Simulation summary

RuO4 adsorbed on a full inhibitor layer of N,N-dimethylaniline (bound by PhNMe2 → C8H10N* + ½ H2; 1.9 per nm²), less one molecule per cell, on bare Ru(0001) (1.57 nm² cell) was studied in transition-state theory on optB88-vdW//r2SCAN+rVV10 (remark: not checked against measurements; with estimated vibrations), where its activation energy for molecular desorption from the Arrhenius equation at 250 °C equals 4.23 eV, its log10[k_des,mol (s⁻¹)] at 150 °C equals -32.7, its log10[k_des,mol (s⁻¹)] at 250 °C equals -23.0 and its log10[k_des,mol (s⁻¹)] at 350 °C equals -16.5. Within transition-state theory on HSE06-D3(BJ)//r2SCAN+rVV10, H2 adsorbed on a full inhibitor layer of methanesulfonic acid (bound by MeSO3H + OH* → CH3SO3* + H2O; 0.7 per nm²) on methylated amorphous SiO2 (a model of SiOCH), with 2.8 Si-CH3 and 1.4 OH per nm² (1.45 nm² cell) (remark: r2SCAN+rVV10 missed its lab check on layers' densities and losses; one patch of a glass that a learned potential made; the slab may have a lower form) is found to have an activation energy for molecular desorption from the Arrhenius equation at 250 °C of 0.02 eV, a log10[k_des,mol (s⁻¹)] at 150 °C of 11.7, a log10[k_des,mol (s⁻¹)] at 250 °C of 11.8, a log10[k_des,mol (s⁻¹)] at 350 °C of 11.8 and a log10[k_des,mol (s⁻¹)] at 450 °C of 11.8. Within transition-state theory on HSE06-D3(BJ)//r2SCAN+rVV10, tetrakis(tert-butoxo)hafnium adsorbed on hydroxylated monoclinic ZrO2(-111) with 4.5 bridging OH nm⁻² (1.33 nm² supercell) (remark: not checked against measurements; includes a rearrangement of the surface) is found to have an activation energy for molecular desorption from the Arrhenius equation at 250 °C of 2.79 eV, a log10[k_des,mol (s⁻¹)] at 150 °C of -8.7, a log10[k_des,mol (s⁻¹)] at 250 °C of -2.3, a log10[k_des,mol (s⁻¹)] at 350 °C of 2.0 and a log10[k_des,mol (s⁻¹)] at 450 °C of 5.1. Within transition-state theory on HSE06-D3(BJ)//r2SCAN+rVV10, trichloro(cyclopentadienyl)hafnium adsorbed on a full inhibitor layer of (dimethylamino)trimethylsilane (bound by SiMe3(NMe2) + H* → SiC3H9* + C2H7N; 2.5 per nm²), less one molecule per cell, on amorphous HfO2 with 6.7 OH per nm² (1.19 nm² cell) (remark: not checked against measurements; one patch of a glass that a learned potential made; with estimated vibrations) is found to have an activation energy for molecular desorption from the Arrhenius equation at 250 °C of 1.54 eV, a log10[k_des,mol (s⁻¹)] at 150 °C of 1.6, a log10[k_des,mol (s⁻¹)] at 250 °C of 5.1 and a log10[k_des,mol (s⁻¹)] at 350 °C of 7.5. Within transition-state theory on HSE06-D3(BJ)//r2SCAN+rVV10, bis(ethylcyclopentadienyl)ruthenium adsorbed on a full inhibitor layer of (dimethylamino)trimethylsilane (bound by SiMe3(NMe2) + H* → SiC3H9* + C2H7N; 3.4 per nm²), less one molecule per cell, on Si(100)-(2×1), with one OH and one H on each dimer, and every OH on the same side of the row (1.18 nm² cell) (remark: not checked against measurements; with estimated vibrations) is found to have an activation energy for molecular desorption from the Arrhenius equation at 250 °C of 0.89 eV, a log10[k_des,mol (s⁻¹)] at 150 °C of 7.6, a log10[k_des,mol (s⁻¹)] at 250 °C of 9.7 and a log10[k_des,mol (s⁻¹)] at 350 °C of 11.0. Within transition-state theory on r2SCAN+rVV10, HfCl4 adsorbed on a full inhibitor layer of diethyl disulfide (bound by Et2S2 → 2 C2H5S*; 2.7 per nm²), less one molecule per cell, on bare W(110) (1.48 nm² cell) (remark: not checked against measurements; it binds more strongly between the inhibitors; with estimated vibrations) is found to have an activation energy for molecular desorption from the Arrhenius equation at 250 °C of 0.50 eV, a log10 of the pre-exponential factor for molecular desorption in s⁻¹ at 250 °C of 16.5, a log10[k_des,mol (s⁻¹)] at 150 °C of 10.5, a log10[k_des,mol (s⁻¹)] at 250 °C of 11.6 and a log10[k_des,mol (s⁻¹)] at 350 °C of 12.4. Mo(CO)6 adsorbed on a full inhibitor layer of butylphosphonic acid (bound by BuPO3H2 + OH* → PC4H10O3* + H2O; 5.4 per nm²), less one molecule per cell, on amorphous Al2O3 surface with an OH density of 7.2 nm⁻² (1.11 nm² supercell) was studied in transition-state theory on r2SCAN+rVV10 (remark: not checked against measurements; one patch of a glass that a learned potential made; the reference layer relaxed to a lower form; the slab has a lower form; with estimated vibrations), where its activation energy for molecular desorption from the Arrhenius equation at 250 °C equals 0.50 eV, its log10 of the pre-exponential factor for molecular desorption in s⁻¹ at 250 °C equals 16.4, its log10[k_des,mol (s⁻¹)] at 150 °C equals 10.4, its log10[k_des,mol (s⁻¹)] at 250 °C equals 11.6 and its log10[k_des,mol (s⁻¹)] at 350 °C equals 12.3. Methoxo(methyl)bis(methylcyclopentadienyl)hafnium adsorbed on beta-Si3N4 (0001) with 6.0 OH and 6.0 NH groups per nm² (1.50 nm² supercell) was studied in transition-state theory on optB88-vdW//r2SCAN+rVV10 (remark: not checked against measurements; the slab has a lower form), where its activation energy for molecular desorption from the Arrhenius equation at 250 °C equals 1.17 eV, its log10[k_des,mol (s⁻¹)] at 150 °C equals 5.7, its log10[k_des,mol (s⁻¹)] at 250 °C equals 8.4, its log10[k_des,mol (s⁻¹)] at 350 °C equals 10.2 and its log10[k_des,mol (s⁻¹)] at 450 °C equals 11.5. Within transition-state theory on r2SCAN+rVV10, tricarbonyl(trimethylenemethane)ruthenium adsorbed on a full inhibitor layer of ethanethiol (bound by EtSH → C2H5S* + ½ H2; 5.0 per nm²), less one molecule per cell, on clean (100) surface of TiN (1.78 nm² supercell) (remark: not checked against measurements; with estimated vibrations) is found to have an activation energy for molecular desorption from the Arrhenius equation at 250 °C of 1.07 eV, a log10 of the pre-exponential factor for molecular desorption in s⁻¹ at 250 °C of 19.3, a log10[k_des,mol (s⁻¹)] at 150 °C of 6.6, a log10[k_des,mol (s⁻¹)] at 250 °C of 9.0 and a log10[k_des,mol (s⁻¹)] at 350 °C of 10.7. Tetrakis(dimethylamido)molybdenum adsorbed on a full inhibitor layer of bis(dimethylamino)dimethylsilane (bound by SiMe2(NMe2)2 → SiC6H17N2* + ½ H2; 2.0 per nm²), less one molecule per cell, on clean molybdenum (110) surface (1.54 nm² supercell) was studied in transition-state theory on r2SCAN+rVV10 (remark: not checked against measurements; the inhibitors move aside, over an unknown barrier; with estimated vibrations), where its activation energy for molecular desorption from the Arrhenius equation at 250 °C equals 1.72 eV, its log10 of the pre-exponential factor for molecular desorption in s⁻¹ at 250 °C equals 22.3, its log10[k_des,mol (s⁻¹)] at 150 °C equals 1.8, its log10[k_des,mol (s⁻¹)] at 250 °C equals 5.7 and its log10[k_des,mol (s⁻¹)] at 350 °C equals 8.4. Within transition-state theory on HSE06-D3(BJ)//r2SCAN+rVV10, pyridine adsorbed on amorphous Ta2O5 surface with an OH density of 4.7 nm⁻² (1.27 nm² supercell) (remark: not checked against measurements; one patch of a glass that a learned potential made; the slab has a lower form) is found to have an activation energy for molecular desorption from the Arrhenius equation at 250 °C of 1.42 eV, a log10[k_des,mol (s⁻¹)] at 150 °C of 0.1, a log10[k_des,mol (s⁻¹)] at 250 °C of 3.4, a log10[k_des,mol (s⁻¹)] at 350 °C of 5.5 and a log10[k_des,mol (s⁻¹)] at 450 °C of 7.1. (ethylcyclopentadienyl)(pyrrolyl)ruthenium adsorbed on clean copper (111) surface (0.88 nm² supercell) was studied in transition-state theory on rev-vdW-DF2//r2SCAN+rVV10 (remark: this method missed its lab check on desorption; a lower, reacted state exists; crowded by its periodic images), where its activation energy for molecular desorption from the Arrhenius equation at 250 °C equals 1.21 eV, its log10[k_des,mol (s⁻¹)] at 150 °C equals 3.6, its log10[k_des,mol (s⁻¹)] at 250 °C equals 6.4, its log10[k_des,mol (s⁻¹)] at 350 °C equals 8.2 and its log10[k_des,mol (s⁻¹)] at 450 °C equals 9.6.